| Compound | System | Functional | Remark | Result |
|---|---|---|---|---|
| bare RuO2(110) | ordered monolayer of the sulfonic acid C6H6O3S (R-SO3H → RSO3* + H*, R = phenyl, H* on a surface anion), 5.1 molecules per nm², 2 per cell | rev-vdW-DF2 | this kind of calculation missed its lab check; r2SCAN+rVV10's magnetism here may be an artefact; not every molecule is bonded to the surface; without spin, though the layer may be magnetic | molecular layer thickness, taken as the vertical distance from the uncoated surface's top atom to the layer's top atom, H not counted 6.9 Å |
| α-cristobalite SiO2(101) with 4.9 NH2 per nm² | band of the rock of NH2 bonded to Si (mixed with the motion of the slab's own bonds; Si-N stretch of NH2 bonded to Si; 4 modes per cell) at the reacting site after the step N-H* + HfCl4 → N-HfCl3* + HCl, 1.6 nm² cell | r2SCAN+rVV10 | such values missed their lab check in r2SCAN+rVV10; one of several forms of this termination; the product may have lower forms | min. harmonic freq. in the band 891 cm^-1; harmonic frequency ω of the band's highest-frequency mode 925 cm^-1; vibrational wavenumber (harmonic, probing field normal to the surface) 892 cm^-1; IR frequency in the harmonic approximation, with the E-field along the surface 899 cm^-1 |
| zinc-blende BN | O<sub>N</sub>-H<sub>i</sub>, charge 0, C3v symmetry, local vibrational mode: the highest of 2, mainly a stretch of B-H | HSE06 at r2SCAN's lattice | - | ω<sub>harm</sub> 3113 cm^-1 |
| amorphous HfO<sub>2</sub> film with TaN(001) top and bottom electrodes and 4.8 × 10¹⁴ cm⁻² of extra oxygen | O atom (bonded to 1 Al at 1.78 Å and 2 Hf at 2.03 to 2.15 Å; bonded to the added Al; 1.7 Å into the amorphous HfO2 from the electrode's outer plane) at Al on Ta's site (in the electrode's outer plane) in a stack | r2SCAN ΔSCF | atoms' shifts narrowly missed their lab check; one small model of the interface; the stack has a lower, rebuilt form; the oxide's binding energies are probably too high | O 1s BE (vs. E<sub>F</sub>, calibrated to one measured line) 531.07 eV |